non-crystalline InGaZnO₄, In atom (bonded to 5 O and 1 H; to 5 O without the defect; 2.08 Å from the defect) at interstitial H (charge -1; as H on metal; nearest metals Zn at 1.8 Å, Ga at 1.8 Å, In at 2.1 Å, In at 2.7 Å and Zn at 3.1 Å) by r2SCAN meta-GGA (remark: such values missed their lab check, which had only other elements; a learned potential made the glass; usually not the lowest form at this charge) => ¹¹⁵In NQCC (C_Q) 271 MHz, η (EFG) 0.42